Calculated properties

Within r2SCAN+rVV10, the reaction EtSH → SEt* + H* (by S-H scission, opening one of the surface's Si-O bonds; EtSH = ethanethiol) on amorphous SiO2 with 4.1 OH per nm² (1.45 nm² cell) (remark: one patch of a glass that a learned potential made; the slab has a lower form) is found to have a Bader net atomic charge of the reacting Si at the saddle point of 3.26 e, a Bader net atomic charge of the reacting O at the saddle point of -1.56 e, a Bader net atomic charge of the reacting S at the saddle point of -0.59 e and a Bader net atomic charge of the reacting H at the saddle point of 0.51 e.